Calculated properties

Compound	Symmetry	Case	Method	Remark	Result
SiH₃ adsorbate on a tetragonal WSi₂(112) slab with Si termination and a pre-existing Si adlayer of 14.5 atoms/nm²	-	A = 1.24 nm²	optB88-vdW//rev-vdW-DF2	the same calculation in rev-vdW-DF2 missed its lab check on clean surfaces; the surface itself rearranges; the search may have missed a lower arrangement of the layer	formation energy (against SiH4(g) and H2(g)) -1.34 eV
Sn_6 on ML 1T-PtSe₂	-	adsorption only, no surface reaction	rev-vdW-DF2	the same calculation in r2SCAN+rVV10 missed its lab check	energy of the heaped or upright form less the flat-lying form -0.71 eV
amorphous In-Ga-Zn-O (In:Ga:Zn = 5:1:6)	-	Zn atom (bonded to 5 O; 2.84 Å from the defect) at interstitial H (charge -1; as a hydroxyl; nearest metals Zn at 2.4 Å, Zn at 2.4 Å, Zn at 2.4 Å, Ga at 2.6 Å and In at 2.7 Å)	LAK on r2SCAN geometries	such values missed their lab check; a learned potential made the glass; it may ionize in a larger cell; metals trap two of the electrons, and in HSE06 such forms are almost never as stable as charge +1; includes a lasting rearrangement of the glass	quadrupole coupling C_Q of ⁶⁷Zn 20.6 MHz
unsupported 3-cation-layer HfO₂ (011) slab cleaved from the centrosymmetric orthorhombic Pbcn phase	-	indices defined for lattice constants 4.9, 5.7, 5.2 Å, nothing adsorbed	one-shot HSE06 on r2SCAN+rVV10 orbitals and geometries	not checked against measurements; it may have no barrier to the lower form; only metastable; the k-mesh can miss a band edge	ionisation energy (face with the higher vacuum level) 7.74 eV; ionisation energy (face with the lower vacuum level) 7.60 eV; electron affinity (face with the higher vacuum level) 3.00 eV; electron affinity (face with the lower vacuum level) 2.86 eV; calculated band gap (counting any surface states) 4.74 eV
non-crystalline InGaZnO₄ formed by cooling at 270 kelvin per picosecond	-	Zn atom (neighbours O at 1.90, 2.00 and 2.04 Å; H at 1.66 Å; nearest metal Ga at 2.80 Å; 1.66 Å from the defect) at an O vacancy with one H 3.5 Å away (charge -1; as H on metal; the missing O was bonded to 1 In and 3 Zn; the metals nearest to the vacant site are In at 1.6 Å, In at 1.8 Å, Zn at 2.0 Å, Zn at 3.6 Å and In at 3.9 Å)	r2SCAN ΔSCF	not checked against measurements; a learned potential made the glass; metals trap two of the electrons, and in HSE06 such forms are almost never as stable as charge +1; includes a lasting rearrangement of the glass; without the cell's charged background, about 0.2 eV higher per unit of positive charge	core-level Zn 2p binding-energy shift (relative to its element's mean in the defect-free film) 0.41 eV
CH4 adsorbed on Ge(100)-(2×1), with one SH and one H on each dimer, and every SH on the same side of the row	-	coverage 0.78 per nm², intact	r2SCAN+rVV10	-	deformation energy of the surface 0.00 eV; deformation energy of the adsorbate 0.00 eV; interaction energy of the deformed adsorbate and surface -0.14 eV; nonlocal dispersion term of the adsorption energy -0.09 eV; zero-point energy change on adsorption 0.03 eV; highest harmonic wavenumber of the adsorbate 3143 cm-1
ordered Mg₀.₇₅Cd₀.₂₅Te	P4̄3m	Ti incorporated on the Mg sublattice (TiMg), ordered alloy	hybrid DFT (HSE06)	this method missed its lab check on levels	zero phonon line (electron capture at charge +1) 1.65 eV; relaxation energy (electron capture at charge +1) 0.31 eV; mean phonon energy (electron capture at charge +1) 22 meV; lower bound on the Huang Rhys factor (electron capture at charge +1) 14.0; classical barrier to nonradiative capture (electron capture at charge +1) 1.43 eV; emission peak if radiative (electron capture at charge +1) 1.34 eV
Bi3SbTe6	R-3m	interstitial W, an ordered alloy	DD-RSH-CAM	a lower state may be missing; spin-orbit coupling matters here, and is left out; less sure for a partly filled d or f shell; a charge may not be stable; this method missed its lab check	transition level above valence band (+3/+2) 0.35 eV; transition level below conduction band (+3/+2) 0.22 eV; transition level above valence band (+2/+1) 0.49 eV; transition level below conduction band (+2/+1) 0.07 eV; transition level above valence band (+1/0) 0.55 eV; transition level below conduction band (+1/0) 0.01 eV
α-cristobalite SiO₂(101) with 4.9 Q³ silanols/nm²	-	C atom (in C6H13O3V; bonded to O and 2 C) of the adsorbed product of the step O-VO(OiPr)2* + H → O-VO(OiPr)(OCMe2)* + H2 (earlier: VO(OiPr)3 binds at O-H and loses OiPr as iPrOH), θ = 0.61 nm⁻²	HSE06 ΔSCF on r2SCAN+rVV10 geometries	not checked against measurements; the product may have lower forms; less sure, as electrons probably drifted into a level that the hole pulls down	core-level C 1s binding-energy shift (relative to C bonded to H, O and 2 C in gaseous VO(OiPr)3) 1.10 eV
TaN	P6̄m2	Sᵢ diffusion, equilibrium site S in place of an ejected N, saddle of highest energy on the (001) in-plane path, S with 3 nearest N and 3 nearest Ta	DFT (r2SCAN)	-	vibrational energy ħω of S in the fixed host (lower of two modes across the path) 58 meV; vibrational energy ħω of S in the fixed host (higher of two modes across the path) 79 meV
polar orthorhombic (Pca21) Hf0.5Zr0.5O2 with Ba on 6.25% of the cation sites and compensating vacancies on 3.12% of the O sites	-	clamped to the polar phase's (001) plane at +2% biaxial strain, in its own lowest orientation, one quasi-random Hf15Zr15Ba2O62 cell	DFT (PBEsol)	not checked against measurements	energy relative to the polar Pca21 film -17.6 meV per formula unit
BiSbTe₃	P2/m	Ni interstitial defect (Niᵢ), ordered alloy	hybrid DFT (HSE06)	an unsure finite-size correction; a lower state may be missing; a charge may not be stable; this method missed its lab check on levels	zero phonon line (electron capture at charge +2) 0.37 eV; relaxation energy (electron capture at charge +2) 0.08 eV; emission peak if radiative (electron capture at charge +2) 0.28 eV; emission width at 300 K (electron capture at charge +2) 0.15 eV
tetragonal KNbO₃(001) thin film (space group P4mm) with platinum (001) top and bottom electrodes shorted together	-	16 cation layers, NbO₂ at the bottom and KO at the top, fcc Pt coherently strained to the film, ideal abrupt interfaces, single-domain, P ↑ spontaneously reversed from P ↓, layers numbered upward from the bottom	r2SCAN+rVV10	not checked against measurements	mean cation Bader charge in cation plane 7 2.84 e; mean cation Bader charge in cation plane 8 0.83 e; mean cation Bader charge in cation plane 9 2.85 e; mean cation Bader charge in cation plane 10 0.83 e; mean cation Bader charge in cation plane 11 2.84 e; mean cation Bader charge in cation plane 12 0.83 e
aqueous half-reaction [Cu(C6H6NO6)(H2O)2]⁻ + e⁻ ⇌ [Cu(C6H6NO6)(H2O)]²⁻ + H2O	-	ligand, in any protonation state: nitrilotriacetate	LC-ωPBE-D3(BJ)/SMD//B3LYP-D4 with no outer waters and a literature proton hydration energy	the same calculation in ωB97M-V/SMD missed its lab check; the method's mean absolute error on like measurements is 0.44 V	standard reduction potential vs SHE -0.34 V
OsAl	Pm-3m	Cu on Os's site	optB86b-vdW on r2SCAN geometries	not checked against measurements	solution energy (against bulk Cu and bulk Os) 0.10 eV
dissociation of adsorbed Ti(N(CH₃)₂)4 into adsorbed Ti(N(CH₃)₂)3 and adsorbed N(CH₃)₂ on Ti₅Si₃(0001) with Si/Ti termination	-	-	RPBE//rev-vdW-DF2	the program warned about an electronic state	activation barrier from the adsorbed reactant 0.97 eV; energy of the transition state relative to the gas-phase reactant 0.46 eV